| crystal | symmetry | system | theory | remark | result |
|---|---|---|---|---|---|
| Ru4Pt | P63/mmc | Au substituting for Pt, 25% Au | HSE06 hybrid DFT | - | electronic DOS in a window of about ±0.4 eV centered on the Fermi energy 0.723 states/eV per atom |
| tetragonal Ta$_5$Rh | P4/mmm | - | r2SCAN meta-GGA | - | electronic DOS in a window of about ±0.4 eV centered on the Fermi energy 0.780 states/eV per atom |
| tetragonal MgPt$_6$Sn | P4/mmm | - | mBEEF | - | electronic DOS in a window of about ±0.4 eV centered on the Fermi energy 0.584 states/eV per atom |
| monoclinic Ge$_3$Si$_4$C$_3$ | Cm | neutral germanium vacancy defect (next to 4 Si), supercell of 30 atoms | r2SCAN meta-GGA | - | electronic DOS in a window of about ±0.4 eV centered on the Fermi energy 0.158 states/eV per atom |
| cubic Au$_3$Cu | Pm$\bar{3}$m | - | SG4 | - | electronic DOS in a window of about ±0.4 eV centered on the Fermi energy 0.270 states/eV per atom |
| monoclinic LuLi$_3$Ag$_2$ | C2/m | - | HSE06 hybrid DFT | - | electronic DOS in a window of about ±0.4 eV centered on the Fermi energy 0.455 states/eV per atom |
| tetragonal Fr$_2$KCdF$_6$ | I4/m | oxygen incorporated on the fluorine sublattice (site 1 of 2), on 1 of 18 sublattice sites | r2SCAN meta-GGA | doubtful: the average over energy may be far from the value at the Fermi level itself, and can even change the other way | electronic DOS in a window of about ±0.4 eV centered on the Fermi energy 0.611 states/eV per atom |
| cubic BaPbHfNbO$_6$ | F$\bar{4}$3m | - | HSE03 | - | electronic DOS in a window of about ±0.4 eV centered on the Fermi energy 0.288 states/eV per atom |
| cubic TiAl$_3$ | - | silver incorporated on the titanium sublattice, on 1 of 8 sublattice sites | HSE06 hybrid DFT | - | electronic DOS in a window of about ±0.4 eV centered on the Fermi energy 0.386 states/eV per atom |
| C15 TaV$_2$ | - | zinc incorporated on the vanadium sublattice, on 1 of 16 sublattice sites | r2SCAN meta-GGA | - | electronic DOS in a window of about ±0.4 eV centered on the Fermi energy 0.887 states/eV per atom |
| tetragonal Ti$_2$NiB$_2$ | P4/mbm | palladium incorporated on the nickel sublattice, on 1 of 8 sublattice sites | mBEEF | - | electronic DOS in a window of about ±0.4 eV centered on the Fermi energy 0.555 states/eV per atom |
| orthorhombic Ti$_4$N$_3$ | Cmmm | - | HSE06 hybrid DFT | - | electronic DOS in a window of about ±0.4 eV centered on the Fermi energy 0.388 states/eV per atom |
| Mn4Fe2GeSi | P-4m2 | - | r2SCAN+rVV10 | - | electronic DOS in a window of about ±0.4 eV centered on the Fermi energy 0.651 states/eV per atom; spin polarisation near the Fermi level -1.22 %; maximum local spin moment 3.339 μB |
| hexagonal Ru$_3$Ga | P6$_3$/mmc | - | LAK | doubtful: the average over energy may be far from the value at the Fermi level itself, and can even change the other way | electronic DOS in a window of about ±0.4 eV centered on the Fermi energy 1.302 states/eV per atom |
| BaGa4 | I4/mmm | Pb substituting for Ga (4-fold site), 1 in 20 | HSE06 hybrid DFT | - | electronic DOS in a window of about ±0.4 eV centered on the Fermi energy 0.214 states/eV per atom |
| trigonal MoN | P31c | zirconium incorporated on the molybdenum sublattice (site 1 of 2), on 1 of 16 sublattice sites | HSE06 hybrid DFT | - | electronic DOS in a window of about ±0.4 eV centered on the Fermi energy 0.317 states/eV per atom |